Calculated properties

hybrid DFT (HSE06) gives an O vacancy with added 2 F near the interface of SiO2 on Si(001) (model 2) (5.2 Å deep in a-SiO2, measured from interface 1) (remark: one site in one model; not checked against measurements) a binding energy (positive if bound) relative to 2 separate atoms of interstitial F 5.4 Å into the amorphous SiO2 (Fermi level at the VBM of Si) of 6.27 eV, a binding energy (positive if bound) relative to 2 separate atoms of interstitial F 5.4 Å into the amorphous SiO2 (Fermi level at mid-gap of Si) of 5.15 eV and a binding energy (positive if bound) relative to 2 separate atoms of interstitial F 5.4 Å into the amorphous SiO2 (Fermi level at the CBM of Si) of 4.02 eV.